compound  case  functional  remark  classical electron-capture energy barrier from the crossing of the configuration-coordinate curves, initial charge +3 [eV]  Marcus electron-capture barrier, q = +3 [eV]
bixbyite In2O3  oxygen vacancy defect next to a hafnium dopant on an indium site, at the In site with 6 O neighbors (average distance 2.19 Å), spin moment 0 μB in the +3 charge state and 1 μB in the +2 charge state  DFT-HSE06  the pair isn't bound at some charges; from an extrapolated curve; such barriers missed their lab check, and real ones can be far lower  0.03  0.05